Computed values

hydroxylated anatase TiO$_2$(001) with 4.7 terminal OH/nm², reaction O-H* + AlCl3 → O-AlCl2* + HCl (first ligand exchange), 1.28 nm² cell / r2SCAN+rVV10 (remark: this method missed its lab check on barriers) / ΔE‡ (from the adsorbed state): 0.83 eV / transition state energy with respect to the isolated reactants: -1.40 eV / reverse reaction barrier measured from an intermediate: 0.71 eV
aqueous cleavage of the Zn-O bond of Zn(OH)(H2O)2-OZn(OH)(H2O)2 (a cluster model of an oxide of In, Ga, Zn or Sn, such as IGZO or ITO) by NH2OH (by its O), 3 further explicit waters, etchant at 1 mol/L, a path on which the metal first binds the new group / ωB97M-V/C-PCM//B3LYP-D4 (remark: this method missed its lab check; the metal has fewer neighbors than in many solids, so may react far more easily than its film; the metal may hold too few waters; ωB97M-V's barriers on metals are below measured ones; forms with a further bridge, which can be much lower, were left out) / log10 of the per-bond transition state theory rate in s⁻¹ at 25 °C in 1 M etchant: 6.2
4H-silicon carbide, substitutional Ca on the C site, 4H polytype, hexagonal (h) C site, charge +2, Ca relaxed off the site / r2SCAN (remark: rough, as its electronic state depends on the k-points) / interatomic distance from Ca to each of its 2 nearest Si among the neighbours of Ca and of its original site: 2.41 Å / Ca–Si stretching force constant for the 2 nearest Si atoms among the neighbors of Ca and of its initial site: 11.3 eV/Å² / interatomic distance from Ca to each of its 2 nearest C among the neighbours of Ca and of its original site: 2.49 Å / Ca–C stretching force constant for the 2 nearest C atoms among the neighbors of Ca and of its initial site: 2.7 eV/Å² / Ca–C distance (3rd to 4th nearest C among the neighbors of Ca and of its initial site): 2.56 Å / k$_{stretch}$(Ca–C) for the 3rd–4th closest C to Ca among those adjacent to it or to its initial site: 1.9 eV/Å²
PtAl2 (Fm-3m), fluorite-type structure, in compression along [111], other stresses relaxed / r2SCAN (remark: past the first instability in r2SCAN) / stored elastic energy at 8% strain in compression: 51.1 meV/atom / stored elastic energy at 10% strain in compression: 81.5 meV/atom / stored elastic energy at 12% strain in compression: 119.8 meV/atom / stored elastic energy at 14% strain in compression: 166.0 meV/atom / stored elastic energy at 16% strain in compression: 219.5 meV/atom / stored elastic energy at 18% strain in compression: 281.1 meV/atom
Si(100)-(2×1), with one H on each dimer atom, band of the bend of SiH bonded to three Si (2 modes per cell) at the reacting site before the step Si-H* + SiPh(OMe)3 → Si-SiPh(OMe)2* + MeOH, 1.2 nm² cell / r2SCAN+rVV10 / ω$_{harm}$ (lowest mode of the band): 613 cm⁻¹ / ω$_{harm}$ (highest mode of the band): 621 cm⁻¹
Ga DB (N_3 back-bonds) with added Cl, Si$_3$N$_4$ on polar Al$_{0.25}$Ga$_{0.75}$N, near-interface, 0.6 Å into the Al0.25Ga0.75N from interface 1, the metal face, (0001), of Al0.25Ga0.75N against Si3N4 / HSE06 (remark: one site in one model; shallow levels aren't counted; a lower structure may be missing; the passivant also bonds to other atoms; the carrier is trapped on other atoms nearby) / stable charge state at the VBM of Al$_{0.25}$Ga$_{0.75}$N: 1 e / charge state with the lowest formation energy for E$_F$ at the CBM of Al$_{0.25}$Ga$_{0.75}$N: 0.00 e
hydrolysis of the Al–N bond in the AlN cluster model Al(OH)F(H$_2$O)-NHAl(OH)$_2$(H$_2$O) by H2O in aqueous solution, 3 further explicit waters, in pure water, hydrolysis / PBE0-D3(BJ)/SMD//B3LYP-D4 (remark: this method missed its lab check; the change with temperature is unreliable; the metal has fewer neighbors than in many solids, so may react far more easily than its film; the metal may hold too few waters; ωB97M-V's barriers on metals are below measured ones; forms with a further bridge, which can be much lower, were left out) / log10 of the Eyring rate constant per bond (s⁻¹) in pure water at 80 °C: 5.6 / log10 of the Eyring rate constant per bond (s⁻¹) in pure water at 160 °C: 5.8
amorphous InGaZnO4, O atom (bonded to 2 In, 1 Ga and 1 Zn; 3.18 Å from the defect) at an O vacancy (charge +2; the missing O was bonded to 2 In and 2 Ga; nearest metals In at 2.2 Å, Ga at 2.3 Å, Ga at 2.4 Å, In at 2.7 Å and Ga at 3.3 Å) / HSE06 on r2SCAN geometries (remark: such values missed their lab check; a learned potential made the glass) / ¹⁷O quadrupole coupling constant (C_Q): 2.30 MHz